[HSE06] NbPtB (Cmcm, #63), Va_Nb⁰ center, calculated in a cell of 30 atoms: electronic density of states near the Fermi level (within about 0.4 eV) = 0.345 states/eV per atom
[OFR2] Ba4SrB3N6 (Im-3m, #229), Cs_Ba center, sublattice concentration 1/8: electronic density of states near the Fermi level (within about 0.4 eV) = 0.405 states/eV per atom
[r2SCAN+rVV10] Sn3Se4 (R-3m, #166), two-dimensional crystal, 2 monolayers: average nearest-neighbour interatomic distance = 2.800 Å, thickness between the outermost atoms = 23.36 Å, average layer-to-layer distance = 13.16 Å
[r2SCAN] InCoSb (F-43m, #216), In_Co⁰ center, calculated in a cell of 24 atoms: electronic density of states near the Fermi level (within about 0.4 eV) = 0.398 states/eV per atom
[MACE-MPA-0 (machine-learned potential)] Ba2Sr3Ca4 (C2/m, #12): formation energy = 0.02 eV/atom
[optPBE-vdW] Ti3Mo3Al2 (R32, #155), Ti_Al⁰ center, 32-atom host supercell, chemical potentials taken from the elemental phases (remark: doubtful: it includes the strain energy of another functional's geometry): defect formation energy = 0.74 eV
[r2SCAN] TiPo (11-20) (P63/mmc, #194), 5.6 Å thick layer: electronic density of states near the Fermi level (within about 0.4 eV) = 0.998 states/eV per atom
[TM] Mg2Ga2S2Se3 (P-3m1), sheet, 2 layers: IP = 4.99 eV
[HSE06] Nb7V (I4/mmm, #139), Zr_V center, sublattice concentration 1/4: ΔE_sub = 0.30 eV
[PET-OMat-S (machine-learned potential)] SrPdIn3Ga (Cm, #8): isotropic aggregate VS = 1.793 km s⁻¹, ΘD (elastic) = 206.1 K
[LDA] In7P5Sb2 (R3m, #160), Va_P⁰ center (site 5 of 5), calculated in a cell of 42 atoms: computed occupied-unoccupied gap = 0.000 eV
[r2SCAN] Pd2Ni (C2/m, #12), Au_Pd center (12-fold site), sublattice concentration 1/24: electronic density of states near the Fermi level (within about 0.4 eV) = 0.820 states/eV per atom, spin polarisation of the electronic states near the Fermi level = -57.43 %, net spin magnetic moment per cell = 18.97 Bohr magnetons, largest single-site spin moment (m_max) = 1.152 Bohr magnetons